Calculated properties

PBEsol gives CoNi2Ga6 (P-3m1) a near-Fermi-level density of states (DOS, window half-width ≈ 0.4 eV) of 0.510 states/eV per atom.
r2SCAN gives neutral antisite magnesium on the indium sublattice (Mg_In) (next to 4 In and 8 Mg) in Mg₄In₃Ga₂ (C2/m) (36 atoms/cell) a near-Fermi-level density of states (DOS, window half-width ≈ 0.4 eV) of 0.357 states/eV per atom.
r²SCAN+SOC gives a sodium dopant on a strontium site (Na_Sr) in SrLa₂Ag (P4mm) (substitution level 1/8) a near-Fermi-level density of states (DOS, window half-width ≈ 0.4 eV) of 1.142 states/eV per atom.
r²SCAN+rVV10 gives SrCu2O3 (Cmmm) a near-Fermi-level density of states (DOS, window half-width ≈ 0.4 eV) of 0.304 states/eV per atom.
PBEsol gives a neutral F interstitial in BaIrRhO6 (P312) (27-atom cell) a near-Fermi-level density of states (DOS, window half-width ≈ 0.4 eV) of 0.593 states/eV per atom.
r2SCAN predicts that a neutral vacant selenium site (Vac_Se) (5-fold site) in MgY₃Sc₃Se₈ (R3̄m) (30 atoms/cell) has a near-Fermi-level density of states (DOS, window half-width ≈ 0.4 eV) of 0.320 states/eV per atom.
HSE06 predicts that W substituting for Ta in Ta4V3Rh (P4/mmm) (1 in 16) has a near-Fermi-level density of states (DOS, window half-width ≈ 0.4 eV) of 0.811 states/eV per atom.
r2SCAN predicts that a neutral vacant lutetium site (Vac_Lu) in LuIr₃B₂ (P6/mmm) (36 atoms/cell) has a near-Fermi-level density of states (DOS, window half-width ≈ 0.4 eV) of 0.339 states/eV per atom.